Task: estimate the r²SCAN result for an O atom (bonded to 3 In and 1 Zn; 3.24 Å from the defect) at interstitial H (charge -1; as a hydroxyl; nearest metals Ga at 2.4 Å, In at 2.5 Å, In at 2.6 Å, Zn at 2.7 Å and In at 3.0 Å) in amorphous In-Ga-Zn oxide (In:Ga:Zn = 2:1:1) (remark: such values missed their lab check; a learned potential made the glass; it may ionize in a larger cell; metals trap two of the electrons, and in HSE06 such forms are almost never as stable as charge +1).
Answer: quadrupole coupling C_Q of ¹⁷O 1.96 MHz and field-gradient asymmetry η 0.83

Q: What does LAK on r²SCAN geometries give for an O atom (bonded to 1 Ga and 2 Zn; 2.89 Å from the defect) at an O vacancy (charge 0; the missing O was bonded to 1 Ga and 2 Zn; nearest metals Ga at 1.5 Å, Zn at 1.7 Å, Zn at 1.9 Å, Ga at 2.7 Å and Ga at 2.7 Å) in a-InGaZnO$_{4}$ (cooling rate 270 K/ps) (remark: such values missed their lab check; a learned potential made the glass; includes a lasting rearrangement of the glass)?
A: The quadrupole coupling C_Q of ¹⁷O is 5.43 MHz.

Q: What does HSE06 on r²SCAN geometries give for an O atom (bonded to 3 In and 1 Zn; 3.92 Å from the defect) at an O vacancy holding one H (charge -1; as H on metal; the missing O was bonded to 4 In; nearest metals In at 1.9 Å, In at 2.1 Å, In at 2.3 Å, In at 2.6 Å and Zn at 3.1 Å) in a-In-Zn-O (cation ratio In:Zn = 1:1) (remark: such values missed their lab check; a learned potential made the glass; it may ionize in a larger cell; metals trap two of the electrons, and in HSE06 such forms are almost never as stable as charge +1)?
A: The quadrupole coupling C_Q of ¹⁷O is -2.23 MHz.

Q: What does HSE06 on r²SCAN geometries give for an O atom (bonded to 2 In and 1 Zn; 3.91 Å from the defect) at an O vacancy holding one H (charge +1; as H on metal; the missing O was bonded to 1 In and 3 Zn; nearest metals Zn at 2.0 Å, Zn at 2.1 Å, Zn at 2.4 Å, In at 2.5 Å and In at 3.0 Å) in a-InGaZnO (In:Ga:Zn = 3:1:1) (remark: such values missed their lab check; a learned potential made the glass)?
A: The quadrupole coupling C_Q of ¹⁷O is 5.12 MHz.